DFT results

compound  symmetry  theory  result
NbTaRb₂O₆  R3m  GGA-PBEsol  polarization-averaged long-wavelength refractive index 2.352; ne − no -0.073
GaCuMg₂S₄  I-42m  GGA-PBEsol  polarization-averaged long-wavelength refractive index 2.433
MgBaTe₂  R-3m  GGA-PBEsol  polarization-averaged long-wavelength refractive index 2.785
CdK₂O₂  I4/mmm  GGA-PBEsol  polarization-averaged long-wavelength refractive index 1.811